Simulation summary

formula	symmetry	case	experiment	method	remark	E_form [eV/atom]
CsGeN	P4/nmm	-	-	PBEsol	-	0.16
MgTlO₆Br	P312	-	-	WC	-	-0.53
KHI₂	R-3m	-	-	PET-OMat-S+D3(BJ) (machine-learned potential)	-	-0.94
PbMgSe₂	P4/mmm	-	-	LDA	doubtful: it includes the strain energy of another functional's geometry	-0.77
La₂ZrSn₂	Immm	-	-	HSE06	-	-0.69
U₂RhCd₈	P4/mmm	-	-	MACE-MPA-0 (machine-learned potential)	-	0.19
SrCaNb₂O₆	I-42m	-	-	r2SCAN	-	-3.10
Pb₄TaNbO₉	P3c1	-	-	MACE-MPA-0 (machine-learned potential)	-	-2.02
TaRu3	Pm-3m	-	-	r2SCAN	-	-0.20
K2MoF6	P-3m1	-	-	TPSS	-	-2.68
LuCoGa₅	P4/mmm	-	-	LDA	doubtful: it includes the strain energy of another functional's geometry	-0.51
K₂TaNbO₆	P4/mmm	-	-	PBEsol	-	-2.67
NaSbTe₂	P1	P1 ordering, 58% unlike pairs	-	r2SCAN	-	-0.53
Mn₂IrCo₂PdGa₂	Fmm2	-	-	MACE-MPA-0 (machine-learned potential)	-	-0.27
LaRuMnSi₂	C2	-	-	r2SCAN	-	-0.75
TaV₃Co₄Ge₄	P-1	-	-	r2SCAN	-	-0.28
SrMnZnSb	P4/nmm	-	-	MACE-MPA-0 (machine-learned potential)	not the ground state; doubtful: it relaxed to a cell whose proportions differ from the given one's by over 8%	-0.19
Hf₆Al₂PN	C2/m	-	-	HSE06	-	-0.86
MnFe₁₁Pt₄Pd₂Ni₂	I4mm	-	-	r2SCAN	-	-0.16
LaRhPtSi₂	P4/nmm	-	-	SevenNet-l3i5 (machine-learned potential)	-	-1.13
AgAlZrTe4	I-4	-	-	BEEF-vdW	-	-0.42
Rb₂AgBr₇	I4/mmm	-	-	LDA	doubtful: it includes the strain energy of another functional's geometry	-1.05
HfSn₃S₇Se	R3m	-	-	HSE06	doubtful: it includes the strain energy of another functional's geometry	-0.69
CsO₃Cl	R3m	-	formation enthalpy = -412 kJ/mol (298.15 K)	MACE-MPA-0 (machine-learned potential)	-	-0.94
Nb₂Ga	I4/mmm	-	-	PET-OMAD-S (machine-learned potential)	-	-0.17
Sc3Ag3ReSe8	R-3m	-	-	PBEsol	-	-0.79
Co₃Pd₂Ge₃	P3m1	-	-	HSE06	doubtful: it includes the strain energy of another functional's geometry	0.00
SnW2S8	P-3m1	-	-	MS1	doubtful: it includes the strain energy of another functional's geometry	0.00
Ag₂HgGeSeTe₃	Aem2	Cm ordering, 42% unlike pairs	-	PBEsol	-	-0.08
KYIn₂Cl₆	R3	R3 ordering, 70% unlike pairs	-	HSE06	doubtful: it relaxed to a cell whose proportions differ from the given one's by over 8%	-1.77
Ba2Ru2O7	Fd-3m	-	-	SevenNet-0 (machine-learned potential)	-	-1.56
YPdSn₂	P4/nmm	-	-	r2SCAN	-	-0.71